First-principles data

LiAlS2 in P3m1, neutral Al-on-S antisite (next to 3 Al and 1 Li), 36-atom cell, from the pure elements by PBE+D4 (remark: doubtful: it includes the strain energy of another functional's geometry) -> ΔEf 5.02 eV
Al3B5N8 in Cm, V_{B} (q = 0) (site 4 of 5), pure-element reservoirs, 32-atom supercell by PET-OMat-S (machine-learned potential) -> ΔEf 6.94 eV
SnSi5C6 in C2, neutral C interstitial, 36-atom cell, from the pure elements by PBEsol+D3 (remark: doubtful: it includes the strain energy of another functional's geometry) -> ΔEf 5.79 eV
AlIn2PSb2 in P3m1, In_{Al} (q = 0), pure-element reservoirs, 24-atom supercell by DFT-PBE (remark: doubtful: it includes the strain energy of another functional's geometry) -> ΔEf 0.15 eV
zinc silicate in I-42d, H_{i} (q = 0), pure-element reservoirs, 28-atom supercell by DFT-r2SCAN (remark: doubtful: it includes the strain energy of another functional's geometry) -> ΔEf 2.40 eV
ordered Sn0.75Ge0.25O2 in Immm, V_{O} (q = 0) (site 1 of 3), pure-element reservoirs, 24-atom supercell by MACE-MPA-0 (machine-learned potential) -> ΔEf 4.20 eV
ordered AlAs0.5Sb0.5 in R3m, As_{Sb} (q = 0), pure-element reservoirs, 28-atom supercell by revPBE+D3(BJ) (remark: doubtful: it includes the strain energy of another functional's geometry) -> ΔEf -0.68 eV
ordered Ti2In0.5Al0.5C in P-6m2, V_{Ti} (q = 0) (site 2 of 2), pure-element reservoirs, 32-atom supercell by RPBE (remark: doubtful: it includes the strain energy of another functional's geometry) -> ΔEf 4.95 eV
B20 cobalt monosilicide in P2_13, C_{i} (q = 0), Co-rich environment, 32 atoms per supercell by DFT-PBEsol (remark: doubtful) -> ΔEf 4.53 eV
CrSeTe in P3m1, neutral Te vacancy, 27-atom cell, from the pure elements by PET-OMat-S (machine-learned potential) (remark: doubtful: it includes the strain energy of another functional's geometry) -> ΔEf 0.88 eV
zirconium platinum silicide ZrPtSi2 in Pmma, V_{Pt} (q = 0), pure-element reservoirs, 32-atom supercell by DFT-PBE (remark: doubtful: it includes the strain energy of another functional's geometry) -> ΔEf 1.71 eV
barium lead zirconium oxide BaPbZr2O6 in Amm2, V_{O} (q = 0) (6-fold site), pure-element reservoirs, 30-atom supercell by PBE+rVV10L (remark: doubtful: it includes the strain energy of another functional's geometry) -> ΔEf 6.31 eV
ordered In0.5Ga0.5P0.5Sb0.5 in P222_1, In_{Sb} (q = 0), pure-element reservoirs, 32-atom supercell by DFT-PBEsol (remark: doubtful: it includes the strain energy of another functional's geometry) -> ΔEf 1.18 eV
cobalt chloride in C2/m, V_{Cl} (q = 0), Co-rich environment, 36 atoms per supercell by PET-OMat-S (machine-learned potential) (remark: doubtful: it includes the strain energy of another functional's geometry) -> ΔEf 0.68 eV
ordered Ga0.25Al0.75P0.25As0.75 in Pm, Al_{P} (q = 0), pure-element reservoirs, 32-atom supercell by DFT-PBEsol -> ΔEf 3.81 eV
B1 magnesium oxide, V_{O} (q = 0), Mg-rich environment, 54 atoms per supercell by DFT-r2SCAN -> ΔEf 1.46 eV